Simulation summary

| compound | system | theory | C effective coordination number | average bond length lav of C [angstrom] |
|---|---|---|---|---|
| ZB AlN:Ti,C (2.08% of cations replaced by Ti, 2.08% of anions by C) | fully relaxed Al₄₇TiCN₄₇ supercell, one special quasi-random structure | r2SCAN+rVV10 | 4.0 | 1.930 |